Calculated properties

Q: What does DFT-r2SCAN give for the (100) Ti4Zn2O surface [No. 227]?
A: The work function is 3.96 eV.

Task: estimate the DFT-r2SCAN result for the (104) Mn3Co4Al surface [No. 139].
Answer: work function 4.26 eV

Q: What does DFT-r2SCAN give for the (104) MnFe7 surface [No. 139]?
A: The work function is 4.06 eV.

Q: What does DFT-r2SCAN give for the (331) surface of Ti2CrRh [Fm-3m]?
A: The work function is 4.01 eV.

Task: estimate the DFT-r2SCAN result for the (100) Mg3Ni surface [No. 136] (non-spin-polarized).
Answer: work function 3.67 eV

Q: What does DFT-r2SCAN give for the (112) surface of Ba3AlO5 [I4/mcm]?
A: The work function is 3.03 eV.

Q: What does DFT-r2SCAN give for the (001) Th3Bi2N2 surface [No. 12]?
A: The work function is 3.87 eV.

Q: What does DFT-r2SCAN give for the (11-20) Fe2Co2Ge surface [No. 166]?
A: The work function is 4.72 eV.

Task: estimate the r²SCAN+rVV10 result for the (111) ZrAsS surface [No. 129].
Answer: work function 3.81 eV

Task: estimate the r²SCAN+rVV10 result for the (10-11) surface of AlB2-type BaGa2 [P6/mmm].
Answer: work function 2.98 eV

Task: estimate the DFT-r2SCAN result for the (001) Ti2Cu3 surface [No. 139].
Answer: work function 4.25 eV

Q: What does DFT-r2SCAN give for the (10-11) Y5Ge3 surface [No. 193]?
A: The work function is 3.09 eV.

Task: estimate the DFT-r2SCAN result for the (201) Ta2V2C3 surface [No. 12].
Answer: work function 3.77 eV

Task: estimate the DFT-r2SCAN result for the (21-30) surface of MnFeGa [P63/mmc].
Answer: work function 4.46 eV

Q: What does DFT-r2SCAN give for the (013) Ti3Nb2Mo surface [No. 11]?
A: The work function is 4.47 eV.

Task: estimate the DFT-r2SCAN result for the (0001) Ag3Au3In surface [No. 176].
Answer: work function 4.72 eV

Task: estimate the DFT-r2SCAN result for the (221) L12 TiCo3 surface [No. 221].
Answer: work function 4.45 eV

Task: estimate the DFT-r2SCAN result for the (0001) Cu3Ti3S8 surface [No. 166].
Answer: work function 5.26 eV

Task: estimate the DFT-r2SCAN result for the (100) surface of MnFe4Ga [P-1].
Answer: work function 4.60 eV

Task: estimate the DFT-r2SCAN result for the (11-20) Ta2Ni3Ga surface [No. 194].
Answer: work function 4.61 eV

Q: What does DFT-r2SCAN give for the (021) Ni5Ge surface [No. 67]?
A: The work function is 4.68 eV.

Task: estimate the DFT-r2SCAN result for the (103) surface of Mn2Al [I4/mmm].
Answer: work function 4.51 eV

Q: What does DFT-r2SCAN give for the (101) MnIn3 surface [No. 136]?
A: The work function is 4.18 eV.

Task: estimate the DFT-r2SCAN result for the (101) Fe2Pt surface [No. 139].
Answer: work function 4.26 eV